Within r²SCAN, TiPd4Al3 [R-3m] is found to have an absorption cross section per unit volume of a small sphere in water from 400 to 700 nm of 21 μm²/μm³ and an absorption cross section per unit volume of a small sphere in water from 700 to 1350 nm of 5.3 μm²/μm³.
Within r²SCAN, Y2Ti4Zn3N3 [C2/c] is found to have a V/N of 14.4 Å3/atom.
Pt6Cu5As [Immm] was studied in r²SCAN, where its density of states at the Fermi level with spin-orbit coupling equals 0.39 per eV per atom.
Mg7Mn5O12 [P3m1] was studied in r2SCAN+U, where its V/N equals 10.0 Å3/atom.
Y8AsP4S3 [R-3m] was studied in r²SCAN, where its minimum yttrium–phosphorus bond distance d_min equals 2.79 Å, its minimum yttrium–arsenic bond distance d_min equals 2.85 Å and its minimum yttrium–sulfur bond distance d_min equals 2.85 Å.
Within r²SCAN, Ti3V2As3 [P63/mcm] is found to have a number of electrons in occupied 4p states per As atom of 3.8 and a centre of gravity of the occupied As 4p states with respect to the Fermi energy of -4.83 eV.
Within r2SCAN+rVV10, silicon ditelluride (SiTe2) [Ibam] is found to have a number of electrons in occupied 3p states per Si atom of 2.5, a number of electrons in occupied 5s states per Te atom of 1.8, a band center ε_5s − E_VBM of occupied Te states of -10.65 eV, a number of electrons in occupied 5p states per Te atom of 4.2 and a band center ε_5p − E_VBM of occupied Te states of -2.31 eV.
cubic perovskite CsEuF3 was studied in r2SCAN+U, where its mean local plus induced spin moment per Eu atom equals 6.99 μ_B.
Within r2SCAN+rVV10, Sn2(SO4)F2·H2O [P21/c] is found to have a Pugh ratio (K/G) of 1.65, a v_l of 3.36 km/s, a speed of sound (transverse waves) of 1.95 km/s, an average speed of sound of 2.16 km/s, a θ_Debye of 274 K and a minimum lattice thermal conductivity κ_min of 0.73 W/(m·K).
CaGaGe [Pnma] was studied in r²SCAN, where its DOS at the Fermi level equals 0.27 per eV per atom.
Sr2IrCu3Ge4 [P-4m2] was studied in r²SCAN, where its Re ε_r at 633 nm wavelength equals -9.6 and its imaginary part of the dielectric function at 633 nm equals 10.
Within r²SCAN, Mg5Bi [Pmmn] is found to have a number of electrons in occupied 6s states per Bi atom of 1.9, a centre of gravity of the occupied Bi 6s states with respect to the Fermi energy of -11.49 eV, a number of electrons in occupied 6p states per Bi atom of 4.6 and a centre of gravity of the occupied Bi 6p states with respect to the Fermi energy of -3.32 eV.
Within HSE, Ni3P2Se8 [P-3m1] is found to have a calculated bandgap of 1.40 eV.
Rb3Tl2Br5 [C2/m] was studied in r2SCAN+rVV10, where its average QTAIM atomic volume of Rb equals 29.2 Å³, its average QTAIM atomic volume of Tl equals 34.0 Å³ and its average QTAIM atomic volume of Br equals 44.9 Å³.
Within r²SCAN, Sc8P3NS3 [R-3m] is found to have a R at λ = 450 nm of 31 %, a R at λ = 550 nm of 26 %, a R at λ = 633 nm of 25 % and a R at λ = 650 nm of 26 %.
C3H9Cl3GaOP [Cc] was studied in r2SCAN+rVV10, where its number of electrons in occupied 3p states per Cl atom equals 5.4 and its band center ε_3p − E_VBM of occupied Cl states equals -0.84 eV.
Within r2SCAN+rVV10, C12H9N2O5PV [P21/m] is found to have a conduction-band effective mass of 2.50 mₑ.
Within r²SCAN, LaPd2SnSb [P4/nmm] is found to have a number of electrons in occupied 5d states per La atom of 2.1, a centre of gravity of the occupied La 5d states with respect to the Fermi energy of -2.30 eV, a number of electrons in occupied 4f states per La atom of 0.2, a centre of gravity of the occupied La 4f states with respect to the Fermi energy of -1.70 eV, a number of electrons in occupied 4d states per Pd atom of 9.3 and a centre of gravity of the occupied Pd 4d states with respect to the Fermi energy of -3.43 eV.
Within r²SCAN, Sc2AlSn2 [Immm] is found to have an imaginary part of the dielectric constant due to interband transitions at 0.5 eV of 31, an imaginary part of the dielectric constant due to interband transitions at 0.75 eV of 29, an imaginary part of the dielectric constant due to interband transitions at 1 eV of 27, an imaginary part of the dielectric constant due to interband transitions at 1.25 eV of 25, an imaginary part of the dielectric constant due to interband transitions at 1.5 eV of 22 and an imaginary part of the dielectric constant due to interband transitions at 2 eV of 16.
Within r²SCAN, MoNiP [P-62m] is found to have a reflectance trough wavelength of 460 nm and a reflectivity at the dip of 48 %.
Within r2SCAN+rVV10, InAlS2 [C2/c] is found to have a convex hull distance ΔE_hull of 62 meV per atom, a cohesive energy E_c of 4.08 eV atom⁻¹ and a ρ_calc of 3.60 g/cc.
Within r²SCAN, MnCoZn [I4mm] is found to have a Re ε_r at 633 nm wavelength of 9.7 and an imaginary part of the dielectric function at 633 nm of 16.
LiMgPdSn-type VCoRuSi was studied in r²SCAN, where its number of electrons in occupied 3p states per Si atom equals 3.0 and its centre of gravity of the occupied Si 3p states with respect to the Fermi energy equals -4.70 eV.
Within r²SCAN, VWMoCr [F-43m] is found to have a perceptual lightness L* of 81, a color coordinate a* of 2, a CIE b* of 1 and a CIELAB chroma of 2.